DFT results

Crystal & System & Theory & Remark & Result \\
\hline
β-Si$_3$N$_4$(0001) surface with 6.0 NH$_2$ and 6.0 NH groups per nm² & Al atom (in C2H6Al; bonded to 2 C, and to 3 N of the surface) of the adsorbed product of the step N-H* + AlMe3 → N-AlMe2* + CH4, 0.67 nm⁻² coverage & PBEsol ΔSCF on r²SCAN+rVV10 geometries & its lab check passed, but had no case like this; its calibration, in a metal, may not carry over; the product may have lower forms & Al 2p3/2 core-level binding energy (CLBE, from the surface's pre-adsorption vacuum level, aligned to one measured peak) 76.55 eV \\
clean RuAl(110) & surface Al atom (bonded to 6 Ru and 4 Al, and to O of the adsorbate; 0.2 Å below the adsorbate-free surface's top heavy atom) beside intact adsorbed WOCl4, 1.00 nm⁻² coverage & PBEsol ΔSCF on r²SCAN+rVV10 geometries & its lab check passed, but had no case like this; its calibration, in a metal, may not carry over; at best metastable, as a reacted form is lower & Fermi-referenced Al 2p3/2 XPS binding energy calibrated to a single measured peak 72.08 eV \\
amorphous Al2O3 with 7.2 F per nm² & surface Al atom (bonded to 2 F and 3 O, and to Cl of the adsorbate; 3.3 Å below the adsorbate-free surface's top heavy atom) beside intact adsorbed TiCl4, coverage 0.90 per nm² & r²SCAN ΔSCF on r²SCAN+rVV10 geometries & its lab check passed, but had no case like this; one small patch, and a learned potential made the glass; the surface is metastable, as it has a lower form; partly dissociated, with a bond stretched by over 18%; its calibration, in a metal, may not carry over; a bond of the surface opens & Al 2p3/2 core-level binding energy (CLBE, from the surface's pre-adsorption vacuum level, aligned to one measured peak) 81.67 eV \\
amorphous SiO$_2$ bearing 4.1 OH groups per square nanometer & Al atom (in C3H7AlO; bonded to O, and to 3 O of the surface) of the adsorbed product of the step O-H* + O-AlMe(OiPr)* → (O)2Al(OiPr)* + CH4 (earlier: AlMe2(OiPr) monomer binds at O-H and loses Me as CH4), 0.69 nm⁻² coverage & r²SCAN ΔSCF on r²SCAN+rVV10 geometries & its lab check passed, but had no case like this; one small patch, and a learned potential made the glass; the surface is metastable, as it has a lower form; its calibration, in a metal, may not carry over; the product may have lower forms & Al 2p3/2 core-level binding energy (CLBE, from the surface's pre-adsorption vacuum level, aligned to one measured peak) 80.48 eV \\
bare Al(111) slab & surface Al atom (bonded to 9 Al, and to O of the adsorbate; 0.1 Å above the adsorbate-free surface's top heavy atom; one of 3 alike) beside reacted O3 (split into 3 × O (on Al)), 0.91 nm⁻² coverage & r²SCAN ΔSCF on r²SCAN+rVV10 geometries & its lab check passed, but had no case like this; other products may be lower & Fermi-referenced Al 2p3/2 XPS binding energy calibrated to a single measured peak 73.15 eV; Al 2p3/2 binding energy shift relative to the substrate peak 0.50 eV; initial-state contribution to the substrate-referenced aluminum 2p3/2 binding-energy shift 0.40 eV; core-hole screening contribution to the Al 2p3/2 BE shift relative to the substrate signal 0.10 eV \\
clean NiAl(110) & surface Al atom (bonded to 6 Ni and 2 Al, and to N of the adsorbate; 0.4 Å above the adsorbate-free surface's top heavy atom; one of 2 alike) beside intact adsorbed Zr(NMe2)4, 1.08 nm⁻² coverage & PBEsol ΔSCF on r²SCAN+rVV10 geometries & its lab check passed, but had no case like this; its calibration, in a metal, may not carry over & Fermi-referenced Al 2p3/2 XPS binding energy calibrated to a single measured peak 72.65 eV \\
NH$_2$/H-terminated AlN(10$\bar{1}$0) (one NH$_2$ on each top-layer Al, one H on each top-layer N) & surface Al atom (bonded to 4 N; 1.7 Å below the surface's top heavy atom; one of 6 alike) & HSE06 ΔSCF on r²SCAN+rVV10 geometries & its lab check passed, but had no case like this; its calibration, in a metal, may not carry over & binding energy E$_b$ of the aluminum 2p3/2 level with respect to the vacuum level on a scale anchored to one measured peak 77.39 eV \\